| crystal | case | theory | remark | base-10 logarithm of the oxidized-TiN-to-SiOCH uptake rate ratio at 250 °C | base-10 logarithm of the oxidized-TiN-to-SiOCH uptake rate ratio at 350 °C |
|---|---|---|---|---|---|
| TiN(111), with a full layer of O in the places of the next N, and H on one O in three versus methylated amorphous SiO2 (a model of SiOCH), with 2.8 Si-CH3 and 1.4 OH per nm² | initial uptake of bis(ethylcyclopentadienyl)ruthenium after the inhibitor butylphosphonic acid (100 Pa; a layer with a one-molecule gap in each cell wherever it stays, which leaves SiOCH with none), 10 Pa precursor partial pressure | transition-state theory on rev-vdW-DF2//r2SCAN+rVV10 (no better than guessing on published processes) | this method missed its lab check on sticking probabilities; first steps on ideal surfaces, not a film's selectivity; one patch of a glass that a learned potential made; the slab may have a lower form; this approach missed its lab check on selectivity; uptake on SiOCH may be too high; uptake on oxidised TiN is rough | 2.3 | 1.3 |